DFT results

RPBE gives Ga4Sn3Ge (I-42m) (remark: doubtful: it includes the strain energy of another functional's geometry) an enthalpy of formation of 0.13 eV/atom.